r²SCAN with spin-orbit coupling gives KAs4O6I (space group P6/mmm) a r²SCAN spin-splitting energy ΔE at the VBM of 0.000 meV, a Rashba parameter at the VBM (r2SCAN) of 0.00 eV Å, a r2SCAN spin splitting at the conduction band minimum of 0.000 meV, a Rashba coupling strength αR at the bottom of the conduction band in r2SCAN of 0.00 eV Å and a valley splitting energy at the top of the valence band with the r2SCAN meta-GGA of 0.000 meV.
r²SCAN with spin-orbit coupling predicts that AgCuAl2Te4 (space group P-4m2) has a r²SCAN spin-splitting energy ΔE at the VBM of 0.000 meV, a Rashba parameter at the VBM (r2SCAN) of 0.06 eV Å, a r2SCAN spin splitting at the conduction band minimum of 2 meV, a Rashba coupling strength αR at the bottom of the conduction band in r2SCAN of 0.20 eV Å and a single-axis share of the spin texture at the conduction band minimum in r²SCAN of 50 %.
r²SCAN with spin-orbit coupling predicts that Ba2TeI3 (space group P-1) has a r²SCAN spin-splitting energy ΔE at the VBM of 0.000 meV, a Rashba parameter at the VBM (r2SCAN) of 0.00 eV Å, a r2SCAN spin splitting at the conduction band minimum of 0.000 meV, a Rashba coupling strength αR at the bottom of the conduction band in r2SCAN of 0.00 eV Å and a valley splitting energy at the top of the valence band with the r2SCAN meta-GGA of 0.000 meV.